First-principles data

Formula & Space group & System & Theory & Result \\
\hline
IrCo2 & C2/c & (001) surface, 6.3 Å film & GGA-PBE & surface energy per unit area 2.18 J/m² \\
GdInN$_{2}$ & R$\bar{3}$m, no. 166 & - & GGA-PBE & lattice parameter along the a axis 3.483 Å; unit-cell edge length c 16.26 Å \\
Al$_{4}$GaInN$_{6}$ & R3, no. 146 & - & GGA-PBE & directionally averaged hole effective mass (harmonic mean) 0.887 mₑ; mixing energy relative to GaAl$_{2}$N$_{3}$ and InAl$_{2}$N$_{3}$ in the R3 structure -1.469 meV atom⁻¹ \\
SSeSn(110) surface & Imma, no. 74 & d$_{slab}$ = 8.0 Å & GGA-PBEsol & ionization energy 5.82 eV \\